According to DFT-LDA, Al3PAs2 (space group Imm2) (in the Ga3PAs2 lattice) has a shear sound speed (polycrystalline) of 3.641 km/s and a ΘD (elastic) of 434.8 K.
At the MEAM (force field) level, Co3Pd (space group P-3m1) (-1.5% uniaxial strain along [0001]) shows an energy relative to the unstrained structure of 2.447 meV per atom and an axial stress under uniaxial loading (tensile positive) of -4.298 GPa.
At the optB86b-vdW level, TiSnS4 (space group P-3m1) shows an electron band mass of 0.69 m₀.
According to PBE+D3(BJ), S (sulfur) (space group P3221) (P = 4.5 GPa) has an electron band mass of 0.82 m₀.
According to r²SCAN, Ni (space group Fm-3m) has a net magnetization of 0.7 μ_B/atom. Measurements on Ni (Fm-3m) find a saturation moment per atom of 0.606 μB (extrapolated to 0 K).
According to MACE-MPA-0 (machine-learned potential), Lu2GaScS6 (space group P-6m2) (remark: without LO-TO splitting) has a highest phonon wavenumber at q = 0 (without LO–TO splitting) of 366 cm^-1.
At the GGA-PBEsol level, GdGa3O6 (space group Cm) shows an average volume per atom of 12 Å3/atom.
At the PET-OMat-S (machine-learned potential) level, CsLiCu2Br6 (space group I-4m2) (at 1.5 GPa) shows an average volume per atom of 28 Å3/atom.
At the SevenNet-l3i5 (machine-learned potential) level, MgHg3ZnTe5 (space group Cm) shows an average volume per atom of 35 Å3/atom.
According to DFT-LDA, ordered TlCl0.5Br0.5 (space group P4mm) (in the Cs2ClBr lattice) has an electron band mass of 0.33 m₀.
At the rigid-ion Morse (force field) level, SrZrO3 (strontium zirconate) (space group P4mm) shows an energy relative to the Pm-3m phase of 0.00 meV per atom.
According to GGA-PBE, K3W4O12 (space group Im-3m) (P = 16 GPa) has an average volume per atom of 12 Å3/atom.